Simulation summary

r2SCAN meta-GGA run on GeSSe, free-standing 2D crystal (remark: doubtful) finished: CBM depth below vacuum = 5.93 eV
GGA-PBEsol run on CdI2, free-standing 2D crystal finished: CBM depth below vacuum = 3.84 eV
GGA-PBE run on Ge2SiP3, free-standing 2D crystal, +3% equibiaxial in-plane strain finished: CBM depth below vacuum = 4.27 eV
HSE06+D3(BJ) run on In2Ga2SeSTe2, sheet (remark: doubtful) finished: CBM depth below vacuum = 3.59 eV
GGA-PBE run on GeS, free-standing 2D crystal finished: CBM depth below vacuum = 3.35 eV
revPBE run on GeBiSbTe4, free-standing 2D crystal, -0.5% equibiaxial in-plane strain (remark: doubtful) finished: CBM depth below vacuum = 4.80 eV
r2SCAN meta-GGA run on HfS2, sheet finished: CBM depth below vacuum = 5.03 eV
DFT-LDA run on Pb2SSe, sheet, +0.5% biaxial strain in its plane finished: CBM depth below vacuum = 3.35 eV
GGA-PBEsol run on Bi2Sb2SeS2Te3, free-standing 2D crystal finished: CBM depth below vacuum = 4.70 eV
HSEsol run on ordered Hg0.5Zn0.5Br2, free-standing 2D crystal, lattice fixed to that of CdZnBr4 finished: CBM depth below vacuum = 4.45 eV
PBE+SOC run on HfZr2Se6, free-standing 2D crystal finished: CBM depth below vacuum = 5.07 eV
GGA-PBEsol run on Al2BN3, free-standing 2D crystal, -2% equibiaxial in-plane strain finished: CBM depth below vacuum = 1.97 eV